DFT results

Crystal & Symmetry & Method & Remark & net magnetization [μB per atom] \\
\hline
TiTa2C2 & R-3m & r²SCAN+rVV10 & - & 0.0 \\
AgFe3O6 & R3 & r2SCAN & - & 0.3 \\
potassium tetrafluoromanganate(III) (KMnF4) & P2/c & r²SCAN+rVV10 & the magnetic order is undecided & 0.0 \\
MgMn2B2 & Cmmm & PBEsol & - & 0.0 \\
Zr5RuSb3 & P63/mcm & r²SCAN+rVV10 & - & 0.0 \\
Fe3CoB2 & Fmm2 & r2SCAN & - & 1.4 \\
(CNCl)4(CCl4) & P-4 & r²SCAN+rVV10 & - & 0.0 \\
NaB5C & P4mm & PBE & - & 0.0 \\
Ca5SiSb2 & P-3m1 & r²SCAN+rVV10 & - & 0.0 \\
Nb2Co4GaSn & R-3m & PBE & - & 0.5 \\
pyrite-type magnesium ditelluride & - & PBE & - & 0.0 \\
Mg3Hf3Os2In2 & P4/mmm & r2SCAN & - & 0.0 \\
KAs4O6I & P6/mmm & PBE & - & 0.0 \\
K3SbSe3 & R3m & HSE06 & - & 0.0 \\
Cs3FeS3 & P63/m & r2SCAN & - & 0.0 \\
BaAgP & P63/mmc & HSEsol & - & 0.0 \\